With rev-vdW-DF2, we obtain for atomic fluorine adsorbed on rhodium (211) a shortest interfacial F–Rh bond, adsorbate F to surface Rh of 2.10 Å.